First-principles data

interstitial C near the interface of HfO2/SiO2 on Si(001) (model 2), 0.1 Å into the amorphous SiO2 from interface 3, the second interface of SiO2 with HfO2, bonded to 2 O + 1 Si at charge +2, bonded to 1 Hf + 1 O + 1 Si at charge -1 / HSE06 (remark: one site in one model; includes a wider rearrangement of the stack; this method missed its lab check) / unrelaxed charge transition level (-1 → 0, initial-state geometry) with respect to the valence band top of Si -0.05 eV / Franck-Condon shift in the final state of the -1 → 0 charge transition 1.17 eV / ΔQ (0/-1) 3.8 amu^½ Å
missing Si atom close to the Si4O5N2/Si(001) heterointerface, 3.4 Å deep on the Si side of interface 1, 4 Si bonds at the site / HSE06 (remark: one site in one model; a nearby site is lower; a lower state of another sort isn't counted; not converged with the cell's size; this method missed its lab check; includes rebonding) / unrelaxed charge transition level (-1 → -2, initial-state geometry) with respect to the valence band top of Si 1.45 eV / Franck-Condon shift in the final state of the -1 → -2 charge transition 0.32 eV / unrelaxed charge transition level (-2 → -1, initial-state geometry) with respect to the valence band top of Si 0.88 eV / Franck-Condon shift in the final state of the -2 → -1 charge transition 0.25 eV / ΔQ (-1/-2) 2.2 amu^½ Å
a Si vacancy near the interface of Al2O3 on Si(001), 4.6 Å into the Si from interface 2, the lower (001) face of Si against Al2O3, at a site bonded to 4 Si / HSE06 (remark: one site in one model; this method missed its lab check) / unrelaxed charge transition level (+1 → 0, initial-state geometry) with respect to the valence band top of Si 0.33 eV / Franck-Condon shift in the final state of the +1 → 0 charge transition 0.34 eV / ΔQ (+1/0) 6.3 amu^½ Å
Hf on Si's site near the interface of Hf0.5Zr0.5O2/SiO2 on Si(001), first SiO2/a-Hf0.5Zr0.5O2 interface (no. 2), 0.1 Å inside the Hf0.5Zr0.5O2, site coordination 4 O / HSE06 (remark: one site in one model; one charge is only metastable; not converged with the cell's size; this method missed its lab check; includes rebonding) / unrelaxed charge transition level (-1 → 0, initial-state geometry) with respect to the valence band top of Si -0.01 eV / Franck-Condon shift in the final state of the -1 → 0 charge transition 2.27 eV / ΔQ (0/-1) 21.8 amu^½ Å